crystal, symmetry, case, method, remark, "activation energy for Ti-vacancy-mediated diffusion at equilibrium under Ti-rich conditions, referenced to the most stable site [eV]", "equilibrium activation energy for diffusion by the Ti vacancy mechanism, relative to its most stable site (Si-rich limit) [eV]"
titanium monosilicide, Pnma, "dissolved Y, chemical potentials bounded by the elemental phases or spontaneous vacancy formation, competing compounds not considered", PBEsol on r2SCAN geometries, the same calculation in r2SCAN missed its lab check, 6.71, 5.00